Formula; Symmetry; Method; Result
FrTl(SO₄)₂; R3̄; DFT-r2SCAN; "mn* parallel to the (001) plane 1.5 m0; electron m* (∥ c) 2.5 m0"
rubidium sodium manganese hydride (RbNa₂MnH₆); P2₁/c; DFT-r2SCAN; "electron effective mass at 8° from the normal to the bc plane 1.4 m0; effective electron mass in the b direction 1.8 m0; effective mass mn* for electrons 8° away from the c axis 2.5 m0"
lithium samarium holmium telluride (Li₂SmHoTe₄); P2/m; r²SCAN+rVV10; "effective electron mass in the b direction 0.37 m0; effective mass mn* for electrons 7° away from the c axis 0.39 m0; electron effective mass at 7° from the normal to the bc plane 0.50 m0"
AgPdO(PO4); P-1; DFT-r2SCAN; "electron effective mass at 12° from [11̄1̄] 4.4 m0; electron effective mass at 26° from the normal to the bc plane 7.9 m0; electron effective mass me* (16° off the b-axis) 24 m0"
CrAm₂SbO₇; Imma; r²SCAN+U; "effective electron mass in the b direction 3.6 m0; electron effective mass along a 3.7 m0; electron m* (∥ c) 6.1 m0"
Sn₂Si₂O₇; P1̄; DFT-r2SCAN; "electron effective mass at 31° from [11̄1̄] 1.2 m0; electron effective mass at 13° from [111] 2.0 m0; conduction-band effective mass 23° off the ac-plane normal 6.0 m0"
manganese titanium vanadium oxide (MnTiV₄O₁₂); C2; r²SCAN+U; "effective mass mn* for electrons 8° away from the c axis 4.3 m0; effective electron mass in the b direction 9.1 m0; electron effective mass at 8° from the normal to the bc plane 9.7 m0"
cesium platinum oxide (Cs₃PtO₂); Pnnm; r²SCAN+rVV10; "electron effective mass along a 4.1 m0; electron m* (∥ c) 6.1 m0; effective electron mass in the b direction 32 m0"
C₁₆H₂₄N₂NiO₁₀S₂; P1̄; r²SCAN+rVV10; "electron effective mass at 15° from [11̄0] 23 m0; electron effective mass at 19° from [110] 30 m0"
PbNpBr6; C2/m; r²SCAN+rVV10; "[101̄]-direction electron mass 0.68 m0; [101]-direction electron mass 5.0 m0"
rubidium lead tin bromide (Rb₂PbSnBr₆); P2₁/c; r²SCAN+rVV10; "electron effective mass along a 0.28 m0; effective electron mass in the b direction 0.35 m0; out-of-plane (⊥ ab) electron effective mass m* 1.8 m0"
cesium rubidium cadmium antimonide (CsRbCd₂Sb₂); P3̄m1; r²SCAN+rVV10; "mn* parallel to the (001) plane 0.036 m0; electron m* (∥ c) 0.67 m0"
TlPbVO5; C2/c; DFT-r2SCAN; "effective mass mn* for electrons 6° away from the c axis 0.50 m0; effective electron mass in the b direction 1.5 m0; electron effective mass at 6° from the normal to the bc plane 2.0 m0"
thallium samarium dysprosium sulfide (Tl₃Sm₂DyS₆); C2/m; r²SCAN+rVV10; "electron effective mass along a 0.62 m0; effective electron mass in the b direction 0.66 m0; out-of-plane (⊥ ab) electron effective mass m* 6.5 m0"
AuAsSe; P2₁/c; r²SCAN+rVV10; "effective electron mass in the b direction 0.20 m0; electron effective mass at 20° from [101] 0.26 m0; electron effective mass at 2° from [101̄] 0.93 m0"
barium beryllium chloride (BaBeCl₄); P2₁/m; r²SCAN+rVV10; "electron effective mass at 19° from [101̄] 1.1 m0; effective electron mass in the b direction 3.1 m0; electron effective mass at 21° from [101] 4.4 m0"